Hf<sub>2</sub>SnS<sub>6</sub> (C2/m, no. 12)
functional: SevenNet-l3i5+D3(BJ) (machine-learned potential)
heat of formation: -1.31 eV/atom

TiSnO<sub>4</sub> (I-4m2, no. 119), (100) surface plane, 5.8 Å film
functional: PBE
average distance from each atom to its closest neighbor: 1.932 Å
film thickness t from the outermost nuclear positions: 5.132 Å
shortest interatomic distance: 1.777 Å